formula & symmetry & theory & mean distance from Rh to its 11 nearest neighbours [Å] & mean distance from Ir to its 11 nearest neighbours [Å] \\
\hline
Zr8Ir5RhCo2 & Cm & DFT-r2SCAN & 2.890 & 2.874 \\